Calculated properties

DFT (r2SCAN) gives Ag on the Ga site (Ag(Ga)) in CuAu-type In0.5Ga0.5As (ordered model with indium and gallium on alternate (001) planes (actual alloy mostly disordered), defect charge -2) (remark: such values missed their lab check, which had only other elements; one k-point can split like atoms by about 0.3 eV) a defect-induced change in the 3d binding energy of one indium atom 4.1 Å from the center of the defect (initial-state model, relative to the perfect crystal) of -0.52 eV, an average change in indium 3d binding energy from its perfect-crystal value for 7 atoms 4.2 Å from the defect center (initial-state approximation) of -0.52 eV and an average change in gallium 2p binding energy from its perfect-crystal value for 4 atoms 4.2 Å from the defect center (initial-state approximation) of -0.59 eV.